First-principles data

silyl-transfer reaction InF₃ + Si₂H₆ → In(SiH₃)F₂ + SiH₃F in the gas phase by ωB97M-V//ωB97X-D3(BJ) (remark: not checked against measurements) => 298 K reaction enthalpy -151.3 kJ/mol, Gibbs free energy of reaction at 100 °C and 1 bar -154.4 kJ/mol, Gibbs free energy of reaction at 200 °C and 1 bar -154.5 kJ/mol, Gibbs free energy of reaction at 300 °C and 1 bar -154.5 kJ/mol, Gibbs free energy of reaction at 400 °C and 1 bar -154.3 kJ/mol
(001)-oriented TiO₂/GeO₂ superlattice in the rutile structure, 5 and 1 cation planes in turn, stress-free, space group C2/m, the ideal rutile cell's axes a ≤ b by DFT-PBEsol (remark: the same calculation in PBEsol on the r2SCAN+rVV10 structure missed its lab check) => optical dielectric constant along the a axis 6.62, optical dielectric constant along the b axis 6.62, high-frequency dielectric constant along c 7.95
W(110) with 3.5 Br/nm² on the terrace, etch step *WBr3 + *Br → WBr4(g) (the W is an adatom, and takes Br from the terrace), 1.13 nm² cell by r2SCAN+rVV10 (remark: not checked against measurements; the initial surface has a lower form; the open-shell product is less sure; the products lie above the transition state; the saddle covers only part of the step; the saddle may be that of another motion) => maximum energy climb along the path through desorption, from any state to a later one 6.28 eV
beta-Ga₂O₃, Oᵢ–Ge_{Ga} complex, charge -1, on the Ga site with 4 O at 1.84 to 1.87 Å, atom: Ge with 5 O at 1.81 to 1.87 Å, part of the defect by DFT-r2SCAN => ground-state Bader charge of Ge 2.48 e
clean (1̄11) surface of HfO₂ in the monoclinic phase, band of the antisymmetric C-H stretch of CH3 bonded to Si (6 modes per cell) at the reacting site after the step SiMe3(NMe2) → SiMe3* + NMe2*, 1.3 nm² cell by r2SCAN+rVV10 (remark: not checked against measurements; the product may have lower forms) => infrared intensity per cell for polarization perpendicular to the surface 23 km/mol
Ge (Fd-3m), P on Ge's site at the extrinsic stacking fault on (111), charge 0, with its carrier, as in a heavily doped crystal by r2SCAN (VASP) => net atomic charge of P from Bader analysis, site nearest the fault plane -0.6 e, minimum P–Ge separation for the site nearest the fault plane 2.420 Å, off-site shift Δr(P) at the site closest to the fault 0.01 Å, Bader charge of P far from the fault -0.6 e, shortest nearest-neighbour distance d(P–Ge) at a site remote from the fault 2.431 Å, off-site shift Δr(P) at a site remote from the fault 0.00 Å
the Σ17 (223)[1-10] symmetric tilt grain boundary in rock-salt HfN by DFT-r2SCAN (remark: not checked against measurements) => single-crystal cleavage work parallel to the boundary planes 4.93 J m-2
α-cristobalite SiO₂(101) surface with 4.9 single silanol groups per nm², N atom (in C4H11NSi; bonded to 2 C and Si; accepting an H bond from O) of the adsorbed product of the step O-SiMe2(NMe2)* + H → O-SiMe(NMe2)(CH2)* + H2 (earlier: SiMe2(NMe2)2 binds at O-H and loses NMe2 as HNMe2), coverage 0.61 per nm² by r2SCAN ΔSCF on r2SCAN+rVV10 geometries (remark: its lab check passed, but had no case like this; the product may have lower forms) => N 1s XPS peak position on a binding-energy scale zeroed at the adsorbate-free surface's vacuum level and calibrated with one measured line 404.56 eV